Simulation summary

- surface reaction SiH2OH_ads → SiHOH_ads + H_ads on single-crystal Mo(110): r²SCAN+rVV10//rev-vdW-DF2 (remark: the same calculation in rev-vdW-DF2 missed its lab check) activation energy (Ea) relative to the adsorbed reactant state 0.09 eV
- the reaction N2H4* → NH2NH* + H* on Ru(0001) precovered with 1.9 acac per nm², 1.59 nm² cell, acac: acetylacetonate: rev-vdW-DF2 (remark: this method missed its lab check on clean surfaces' barriers; the barrier may be far too high, as the path may not begin at the reactant's lowest pose) activation energy (Ea) relative to the adsorbed reactant state 1.44 eV, reverse reaction barrier with respect to separately adsorbed products 1.41 eV